DFT results

Formula  Symmetry  System  Theory  Remark  Result
lanthanum platinum arsenide (LaPtAs)  P63/mmc  -  HSE06 hybrid DFT  -  density of electronic states g(E) within roughly 0.4 eV on either side of the Fermi level 0.238 states/eV per atom
RbK2Bi intermetallic  P-6m2  (11-20) slab, slab thickness = 12.4 Å  r2SCAN meta-GGA  -  average nearest-neighbor distance 3.599 angstrom; z_max − z_min of the slab's atomic positions 10.16 angstrom; minimum distance between any two atoms 3.401 angstrom
SeTe5Ti2  Pm  -  r2SCAN+D3(BJ)  -  density of electronic states g(E) within roughly 0.4 eV on either side of the Fermi level 0.305 states/eV per atom; alloy formation enthalpy from the P21/m parent compounds TiSe3 and TiTe3 2.911 meV/atom
FeLa2MgSSe5  P1  -  GGA-PBEsol  -  density of electronic states g(E) within roughly 0.4 eV on either side of the Fermi level 0.503 states/eV per atom; near-EF spin polarization -58.99 %; maximum local spin moment 1.322 Bohr magnetons; alloy formation enthalpy from the R-3 parent compounds MgLa2FeS6 and MgLa2FeSe6 -0.272 meV/atom
magnesium zinc oxide (Mg2ZnO3)  P4/nmm  (001) slab, slab thickness = 12.7 Å  HSE06 hybrid DFT  -  calculated Eg (direct) 4.237 eV
Cd4Hg3S5Se2  Cm  phosphorus-for-sulfur substitution (P_S) (site 4 of 5), 1 out of 15  AM05  doubtful: it includes the strain energy of another functional's geometry  substitution energy 1.53 eV
Sc2FeCo3  R-3m  -  GGA-PBEsol  -  density of electronic states g(E) within roughly 0.4 eV on either side of the Fermi level 1.069 states/eV per atom; near-EF spin polarization -24.51 %; maximum local spin moment 1.899 Bohr magnetons
YNbSn intermetallic  P4/nmm  (100) slab, slab thickness = 4.2 Å  rev-vdW-DF2  doubtful: it includes the strain energy of another functional's geometry  surface energy γ 1.57 J m-2
Ta3Mo3Si8  Amm2  -  GGA-PBEsol  -  density of electronic states g(E) within roughly 0.4 eV on either side of the Fermi level 0.322 states/eV per atom; alloy formation enthalpy from the I4/mmm parent compounds Mo3Si4 and Ta3Si4 3.460 meV/atom
Al6As3GaP4  R3m  neutral vacancy on the arsenic sublattice (V_As) (site 2 of 3), 42-atom cell, chemical potentials of the pure elements  SevenNet-l3i5+D3(BJ) (machine-learned potential)  -  energy of formation 3.53 eV
Ag14GaGe  Amm2  -  HISS  -  density of electronic states g(E) within roughly 0.4 eV on either side of the Fermi level 0.237 states/eV per atom
SrCu2Se2  P-3m1  (11-20) surface, 10.3 Å film  rev-vdW-DF2  -  EA 3.31 eV
Mo2S2SeTe  C2/m  -  HSE06+D3  -  calculated band gap 1.28 eV
CaGaAl2 intermetallic  Pnma  (001) slab, slab thickness = 11.3 Å  GGA-PBEsol  -  surface energy γ 0.96 J m-2
barium ruthenium oxide (Ba3Ru2O7)  I4/mmm  chlorine-for-oxygen substitution (Cl_O) (site 2 of 3), with 14.3% chlorine  HSE06 hybrid DFT  -  density of electronic states g(E) within roughly 0.4 eV on either side of the Fermi level 0.070 states/eV per atom; near-EF spin polarization -92.00 %; total spin magnetic moment of the cell 3 Bohr magnetons; maximum local spin moment 1.212 Bohr magnetons
francium arsenide (Fr3As)  P63/mmc  neutral hydrogen interstitial (H_i), 24-atom cell, chemical potentials of the pure elements  GGA-PBEsol  -  energy of formation 0.22 eV
barium copper gallium selenide (BaCu2GaSe4)  I-42m  neutral gallium on the selenium site (Ga_Se), 32-atom cell, chemical potentials of the pure elements  r2SCAN meta-GGA  -  energy of formation 1.84 eV
SSeZr  P2/m  atomically thin sheet, thickness of 2 layers  HISS  -  E_vac − E_VBM 6.81 eV
Fe2Pt intermetallic  -  (001)-oriented slab, ≈11 Å thick, Fe → Cu substitution at the outermost Fe sites  r2SCAN meta-GGA  -  E_vac − EF 4.60 eV
SrPdSb  I41md  Ca substituting for Sr, 1 in 10  GGA-PBEsol  -  density of electronic states g(E) within roughly 0.4 eV on either side of the Fermi level 0.438 states/eV per atom
Mn2SSe2  R-3m  atomically thin sheet, 1L  HSEsol  -  total magnetic moment per atom 1.60 μB/atom
tantalum manganese boride (TaMnB4)  P6/mmm  neutral boron on the manganese site (B_Mn), 48-atom simulation cell  HSE06 hybrid DFT  doubtful  total spin magnetic moment of the cell 1.655 Bohr magnetons
yttrium scandium indium nitride (YSc4In3N8)  P2/m  neutral vacancy on the indium sublattice (V_In) (site 2 of 2), 32-atom simulation cell  r2SCAN meta-GGA  doubtful: the moment doesn't fit the electron count, so bands are partly filled on this k-mesh  total spin magnetic moment of the cell 2.202 Bohr magnetons; maximum local spin moment 0.323 Bohr magnetons
titanium niobium carbide (TiNb4C4)  I4/m  neutral titanium on the niobium site (Ti_Nb), 36-atom cell, chemical potentials of the pure elements  GGA-PBEsol  -  energy of formation -0.63 eV
hcp aluminum  -  substitutional zinc (Zn_Al), 1 out of 48  GGA-PBEsol  doubtful  substitution energy 0.14 eV
InAl5  P2/m  -  r2SCAN meta-GGA  -  R(589 nm) 91.39 %; real part of the complex refractive index at 589 nm 1.262; extinction coefficient at 589 nm 7.314; real part of the complex refractive index at 193 nm 0.108; extinction coefficient at 193 nm 2.266
Cd7MgS4Se4  P1  zinc-for-cadmium substitution (Zn_Cd) (site 2 of 7), 1 out of 14  mBEEF  doubtful: it includes the strain energy of another functional's geometry  substitution energy -0.04 eV
Ca4ClIN2  R-3m  -  HSE06 hybrid DFT  -  calculated band gap 3.37 eV
SnSiTe3  P-1  Sb substituting for Te (site 2 of 3), 1 in 18  GGA-PBEsol  -  calculated E_LUMO − E_HOMO 0.000 eV
RuZn4 intermetallic  I4/m  -  r2SCAN meta-GGA  -  density of electronic states g(E) within roughly 0.4 eV on either side of the Fermi level 0.331 states/eV per atom
MgSc4Al5  P4/mmm  -  HSE12s  -  calculated band gap 0.00 eV
Al4P3As  P3m1  -  revTPSS  doubtful: it includes the strain energy of another functional's geometry  ΔEf -0.55 eV atom⁻¹